First-principles data

Formula	Space group	Functional	Energy of formation [eV/atom]
Sr2CoSe4	Pbcm	r2SCAN meta-GGA	-1.32
intermetallic Sn₃Bi₂	#15	r2SCAN+rVV10	0.05
AgSbSe	#61	r2SCAN+rVV10	-0.10
nickel molybdenum sulfide Ni₂MoS₅	#11	r2SCAN+rVV10	-0.59
InCuSiSe₄	#82	r2SCAN meta-GGA	-0.54
LaNiMn2N3	Immm	r2SCAN meta-GGA	-0.77
vanadium tungsten chloride V₂W₂Cl₉	#1	r2SCAN meta-GGA	-1.18
TiMn2Rh	F-43m	r2SCAN meta-GGA	-0.40
lithium zinc germanide Li₂ZnGe	#216	r2SCAN meta-GGA	-0.36
La₂PNSe₄	#67	r2SCAN+rVV10	-1.31
cobalt tin fluoride CoSnF₄	#14	r2SCAN+U+rVV10	-2.37
barium strontium copper selenide Ba₃SrCu₂Se₄	#1	r2SCAN meta-GGA	-1.85
neodymium zirconium nitride Nd₂Zr₃N₃	#12	r2SCAN meta-GGA	-1.40
barium tungsten sulfide Ba₂WS₅	#19	r2SCAN meta-GGA	-1.51
NbEuPrSrO₆	#2	r2SCAN meta-GGA	-3.27
ReOCl4	I4	r2SCAN+rVV10	-1.07
iron cobalt boride Fe₂Co₂B	#63	r2SCAN meta-GGA	-0.12
strontium chromium titanium oxide SrCrTiO₆	#2	r2SCAN meta-GGA	-2.77
potassium thallium phosphide K₃TlP₂	#72	r2SCAN meta-GGA	-0.37
intermetallic NiPd₃Cu₂	#123	GGA-PBEsol	-0.05
bismuth tantalum oxide Bi₂TaO₅	#2	r2SCAN+rVV10	-2.09
nickel boride Ni₅B₃	#130	r2SCAN meta-GGA	-0.25
copper molybdenum oxide CuMoO₃	#11	r2SCAN meta-GGA	-1.62
HfCrNSe₂	#166	r2SCAN+rVV10	-1.38